When TaVCN in R3m is calculated with PBEsol, the density of states within about 0.2 eV of the Fermi level is 0.420 states/eV per atom and the mean Fermi velocity is 4.703 10⁵ m/s.

We ran LAK on Ti2NTe in Pmm2 (fixed Hf2NTe cell) and found that its density of states within about 0.2 eV of the Fermi level is 0.469 states/eV per atom, its spin polarisation near the Fermi level is -3.61 % and its largest spin moment on one atom is 0.748 μB.

We ran PBEsol on Cr2NiZn in P4/mmm (remark: not the ground state) and found that its density of states within about 0.2 eV of the Fermi level is 1.234 states/eV per atom, its mean Fermi velocity is 2.196 10⁵ m/s, its spin polarisation near the Fermi level is 12.54 % and its largest spin moment on one atom is 1.969 μB.

We ran r²SCAN on Ni6Ge2P in P-62m (+2% isotropic strain within the (0001) plane) and found that its density of states within about 0.2 eV of the Fermi level is 0.211 states/eV per atom.

We ran PBEsol on CaF2-type PtAl2 and found that its density of states within about 0.2 eV of the Fermi level is 0.391 states/eV per atom, its mean Fermi velocity is 9.964 10⁵ m/s, its shear modulus (Hill average) is 41.05 GPa, its Young's modulus (Hill average) is 112.0 GPa, its elastic constant C11 is 184.4 GPa and its elastic constant C12 is 115.1 GPa.

When PbZnTe2 in R-3m is calculated with LDA, the density of states within about 0.2 eV of the Fermi level is 0.245 states/eV per atom and the mean Fermi velocity is 6.723 10⁵ m/s.

When BaPtSi3 in I4mm is calculated with PW91, the density of states within about 0.2 eV of the Fermi level is 0.336 states/eV per atom.

We ran revPBE on a sheet of WTiSe3Te (+0.75% biaxial strain in its plane) and found that its density of states within about 0.2 eV of the Fermi level is 0.554 states/eV per atom.

When IrNi3Si2 in P-3m1 is calculated with SCAN, the density of states within about 0.2 eV of the Fermi level is 0.379 states/eV per atom.

We ran PBEsol on Si5Ge3Sn2 in R3m and found that its density of states within about 0.2 eV of the Fermi level is 0.192 states/eV per atom.

When IrPdNi2Si2Ge2 in Pm is calculated with r²SCAN, the density of states within about 0.2 eV of the Fermi level is 0.290 states/eV per atom.

When IrO2 in P4_2/mnm (-0.75% isotropic strain within the (001) plane) is calculated with vdW-DF-C09, the density of states within about 0.2 eV of the Fermi level is 0.464 states/eV per atom, the energy relative to the unstrained cell is 1.805 meV/atom and the mean in-plane stress, positive in tension is -3.809 GPa.